Crystal & Space group & Functional & Result \\
\hline
La$_{2}$BrCl$_{2}$ & C2/m & HSEsol & theoretical direct band gap 0.83 eV; density 4.34 g/cm^3 \\
Pt$_{2}$SeS & P$\bar{4}$m2 & HSE06 & theoretical direct band gap 1.53 eV; density 10.36 g/cm^3; signed distance to the hull of all other phases (positive above) 15 meV atom⁻¹ \\
GaLuN$_{2}$ & P3m1 & HSEsol & theoretical direct band gap 2.91 eV; density 9.01 g/cm^3; signed distance to the hull of all other phases (positive above) 231 meV atom⁻¹ \\
Rb$_{2}$TeO$_{3}$ & P$\bar{3}$ & HSE06 & theoretical direct band gap 4.95 eV \\